Computed values

1. barium-doped Hf0.5Zr0.5O2 in the polar Pca2_1 phase, Ba on 6.25% of cation sites with compensating V_O on 3.12% of O sites, single-domain (001) epitaxial film at 0% in-plane biaxial strain, single Hf15Zr15Ba2O62 SQS, 1 ∥ long axis, 3 ∥ polarization defined relative to the fluorite phase: r²SCAN+rVV10 (remark: not checked against measurements) effective d33 of a film clamped by its substrate, along the film normal -4.80 pm/V
2. wurtzite ZnO with Ca on 50% of the cation sites, stress-free, one quasi-random Zn24Ca24O48 cell, single domain: r²SCAN+rVV10 (remark: this method missed its lab check) d33,f piezo coefficient of a clamped thin film (c-axis direction) 24.14 pm/V
3. polar orthorhombic (Pca21) HfO2 with Al on 6.25% of the cation sites, Gd on 6.25% of the cation sites and compensating vacancies on 3.12% of the O sites, stress-free, one quasi-random Hf28Al2Gd2O62 cell, single domain, axis 1 the long one and 3 along the polarization as counted from fluorite: r²SCAN+rVV10 (remark: not checked against measurements; the polar phase is strongly distorted; functionals disagree widely) d33,f piezo coefficient of a clamped thin film (c-axis direction) -1.76 pm/V